First-principles data

Within GGA-PBE, Li2Ca2La2Te5 (Imm2) is found to have a volume of 30.4 Å³/atom.